anatase-type SnO2 [I41/amd, no. 141] / GGA-PBEsol / energy relative to the Fddd structure -407.6 meV/atom